[PBE+SOC] ordered Ga0.75Al0.25 [P4/mmm]: near-Fermi-level density of states (DOS, window half-width ≈ 0.2 eV) = 0.401 states/eV per atom
[LDA] rock-salt VC [Fm-3m]: near-Fermi-level density of states (DOS, window half-width ≈ 0.2 eV) = 0.568 states/eV per atom, average v_F = 4.650 10⁵ m/s
[PBEsol] ordered Ga0.25Al0.75Sb [Pmm2], under 8 GPa pressure (remark: doubtful: the k-mesh, or the interpolation on it, may be too coarse): near-Fermi-level density of states (DOS, window half-width ≈ 0.2 eV) = 0.461 states/eV per atom
[PW91] Pd3Cu [Cmmm], (001) in-plane biaxial strain of +0.8%: near-Fermi-level density of states (DOS, window half-width ≈ 0.2 eV) = 1.088 states/eV per atom, average v_F = 3.393 10⁵ m/s
[revTPSS] PtPd3Ge2Si2 [Pm], shear strain of +2.25% between the [010] and [001] directions: near-Fermi-level density of states (DOS, window half-width ≈ 0.2 eV) = 0.250 states/eV per atom
[PBE] HfVN2 [P4/mmm], -3.6% [100] uniaxial strain (remark: not the ground state): near-Fermi-level density of states (DOS, window half-width ≈ 0.2 eV) = 0.691 states/eV per atom, average v_F = 3.710 10⁵ m/s, spin polarization near the Fermi level = 48.12 %, largest local spin magnetic moment μ_spin = 1.262 Bohr magnetons, uniaxial normal stress (compression negative) = -13.30 GPa
[PBEsol] Fe6GeAs [R-3m]: near-Fermi-level density of states (DOS, window half-width ≈ 0.2 eV) = 0.734 states/eV per atom, spin polarization near the Fermi level = -1.33 %, largest local spin magnetic moment μ_spin = 2.559 Bohr magnetons
[PBEsol] TaMoC2 [P4/mmm]: near-Fermi-level density of states (DOS, window half-width ≈ 0.2 eV) = 0.469 states/eV per atom, average v_F = 6.779 10⁵ m/s